compound	symmetry	system	functional	remark	result
rock-salt MgO	-	F_O-Ga_Mg associate, charge +1, spin 1/2, about C4v symmetry, nucleus: O with 6 Mg at 2.07 to 2.11 Å, 4.66 Å from the atom with the most spin, mean of 4 alike	r²SCAN on HSE06 geometries	this charge is never the stable one; in a test radical the isotropic part was over 25% off the all-electron value	¹⁷O isotropic hyperfine coupling constant -4.37 MHz; anisotropic ¹⁷O hyperfine coupling constant b (A∥ = a + 2b) -0.39 MHz
m-HfO2	-	Sn_Hf-Sn_Hf associate, charge +1, spin 1/2, about C1 symmetry, nucleus: O with 2 Sn at 2.05 to 2.10 Å and 1 Hf at 2.10 Å, 2.7 Å from the atom with the most spin	DD-PBE0 on HSE06 geometries	-	¹⁷O isotropic hyperfine coupling constant -4.97 MHz; anisotropic ¹⁷O hyperfine coupling constant b (A∥ = a + 2b) -8.47 MHz; ∫(ρ↑ − ρ↓) dV over the atom's Voronoi cell 0.046 electrons
ZrSiO4	I41/amd	Y_Zr-H_i associate, charge -1, spin 1/2, about C1 symmetry, nucleus: O with 1 H at 0.98 Å, 1 Si at 1.68 Å, 1 Zr at 2.33 Å and 1 Y at 2.50 Å, 2.33 Å from the atom with the most spin	PBEsol on HSE06 geometries	this charge is never the stable one	¹⁷O isotropic hyperfine coupling constant 4.81 MHz; anisotropic ¹⁷O hyperfine coupling constant b (A∥ = a + 2b) -0.78 MHz; ¹⁷O NQCC -5.74 MHz; ∫(ρ↑ − ρ↓) dV over the atom's Voronoi cell 0.019 electrons
monoclinic ZrO2	P21/c	Sn_Zr, charge -1, spin 1/2, about C1 symmetry, nucleus: O with 3 Zr at 2.12 to 2.21 Å, 2.53 Å from the atom with the most spin	r²SCAN on HSE06 geometries	this charge is never the stable one; in a test radical the isotropic part was over 25% off the all-electron value	¹⁷O isotropic hyperfine coupling constant -31.9 MHz; anisotropic ¹⁷O hyperfine coupling constant b (A∥ = a + 2b) -5.14 MHz
α-Al2O3	R-3c	Ca_Al-Zr_Al associate, charge -1, spin 1/2, about C3 symmetry, nucleus: O with 2 Al at 1.81 to 1.82 Å, 1 Zr at 2.14 Å and 1 Ca at 2.29 Å, 2.14 Å from the atom with the most spin, mean of 3 alike	r²SCAN on HSE06 geometries	in a test radical the isotropic part was over 25% off the all-electron value	¹⁷O isotropic hyperfine coupling constant -4.86 MHz; anisotropic ¹⁷O hyperfine coupling constant b (A∥ = a + 2b) -3.15 MHz
ZrHfO4	Pc	Al_Hf-Si_Hf associate, polar orthorhombic phase, Hf and Zr in alternate (001) planes, charge 0, spin 1/2, about C1 symmetry, nucleus: O with 1 Hf at 2.05 Å, 1 Al at 2.08 Å, 1 Zr at 2.17 Å and 1 O at 2.19 Å, 2.19 Å from the atom with the most spin	DD-PBE0 on HSE06 geometries	a lower, rearranged state exists	¹⁷O isotropic hyperfine coupling constant -73.3 MHz; anisotropic ¹⁷O hyperfine coupling constant b (A∥ = a + 2b) -46.6 MHz; ¹⁷O NQCC -3.43 MHz; ∫(ρ↑ − ρ↓) dV over the atom's Voronoi cell 0.283 electrons
alpha-quartz SiO2	P3221	Ge_Si-Zr_Si associate, charge -1, spin 1/2, about C1 symmetry, nucleus: O with 1 Si at 1.61 Å, 1 Ge at 1.95 Å and 1 Zr at 2.57 Å, 1.95 Å from the atom with the most spin	r²SCAN on HSE06 geometries	a lower, rearranged state exists; in a test radical the isotropic part was over 25% off the all-electron value	¹⁷O isotropic hyperfine coupling constant -138 MHz; anisotropic ¹⁷O hyperfine coupling constant b (A∥ = a + 2b) -25.2 MHz
monoclinic Ga2O3	-	Li_Ga-Si_Ga associate, charge 0, spin 1/2, on the Ga site with 4 O at a mean 1.84 Å and the Ga site with 4 O at a mean 1.84 Å, about C1 symmetry, nucleus: O with 2 Ga at 1.89 to 2.01 Å and 1 Li at 1.99 Å, with the most spin	r²SCAN on HSE06 geometries	in a test radical the isotropic part was over 25% off the all-electron value	¹⁷O isotropic hyperfine coupling constant -98.9 MHz; anisotropic ¹⁷O hyperfine coupling constant b (A∥ = a + 2b) -115 MHz
wurtzite ZnO	P63mc	Na on Zn's site next to S on O's site, charge 0, spin 1/2, about C3v symmetry, nucleus: O with 3 Zn at 1.91 to 1.94 Å and 1 Na at 2.13 Å, 3.44 Å from the atom with the most spin, mean of 3 alike	r²SCAN on HSE06 geometries	this charge is never the stable one; in a test radical the isotropic part was over 25% off the all-electron value	¹⁷O isotropic hyperfine coupling constant -7.03 MHz; anisotropic ¹⁷O hyperfine coupling constant b (A∥ = a + 2b) -8.23 MHz
cubic In2O3	-	Mo_In-O_i associate, charge 0, spin 1/2, on the In site with 6 O at a mean 2.19 Å, about C1 symmetry, nucleus: O with 1 Mo at 1.80 Å and 2 In at 2.21 to 2.30 Å, part of the defect, 1.8 Å from the atom with the most spin	HSE06	-	¹⁷O isotropic hyperfine coupling constant 4.17 MHz; anisotropic ¹⁷O hyperfine coupling constant b (A∥ = a + 2b) 5.12 MHz; ¹⁷O NQCC 3.75 MHz; EFG asymmetry (V_xx − V_yy)/V_zz 0.18; ∫(ρ↑ − ρ↓) dV over the atom's Voronoi cell -0.021 electrons; s contribution to the site's PAW-sphere spin magnetisation -0.001 electrons
cubic Y2O3	Ia-3	Al_Y-Ca_Y associate, charge 0, spin 1/2, on the Y site with 6 O at a mean 2.28 Å and the Y site with 6 O at a mean 2.28 Å, about C1 symmetry, nucleus: O with 2 Y at 2.22 to 2.28 Å and 1 Ca at 2.37 Å, with the most spin	r²SCAN on HSE06 geometries	a lower, rearranged state exists; in a test radical the isotropic part was over 25% off the all-electron value	¹⁷O isotropic hyperfine coupling constant -84.7 MHz; anisotropic ¹⁷O hyperfine coupling constant b (A∥ = a + 2b) -111 MHz
rutile GeO2	P42/mnm	Pt on Ge's site, charge +1, spin 1/2, about D2h symmetry, nucleus: O with 2 Ge at 1.88 to 1.93 Å and 1 Pt at 1.95 Å, 1.95 Å from the atom with the most spin, mean of 4 alike	DD-PBE0 on HSE06 geometries	-	¹⁷O isotropic hyperfine coupling constant -5.47 MHz; anisotropic ¹⁷O hyperfine coupling constant b (A∥ = a + 2b) -9.30 MHz; ¹⁷O NQCC 8.73 MHz; ∫(ρ↑ − ρ↓) dV over the atom's Voronoi cell 0.049 electrons
zircon-type HfSiO4	-	Y_Hf-V_O associate, charge 0, spin 1/2, about Cs symmetry, nucleus: O with 1 Si at 1.63 Å and 2 Hf at 2.11 to 2.31 Å, 3.29 Å from the atom with the most spin, mean of 2 alike	DD-PBE0 on HSE06 geometries	this charge is never the stable one	¹⁷O isotropic hyperfine coupling constant -3.96 MHz; anisotropic ¹⁷O hyperfine coupling constant b (A∥ = a + 2b) -1.67 MHz; ∫(ρ↑ − ρ↓) dV over the atom's Voronoi cell 0.019 electrons
hexagonal La2O3	P-3m1	Y on La's site next to Y on La's site, charge -1, spin 1/2, about C1 symmetry, nucleus: O with 1 Y at 2.27 Å and 3 La at 2.33 to 2.46 Å, 4.62 Å from the atom with the most spin	HSE06	the defect's images may have set the spin's place	¹⁷O isotropic hyperfine coupling constant -2.50 MHz; anisotropic ¹⁷O hyperfine coupling constant b (A∥ = a + 2b) -3.30 MHz; ¹⁷O NQCC 0.92 MHz; EFG asymmetry (V_xx − V_yy)/V_zz 0.63; ∫(ρ↑ − ρ↓) dV over the atom's Voronoi cell 0.058 electrons; l = 1 component of the spin population in the atom's PAW sphere 0.013 electrons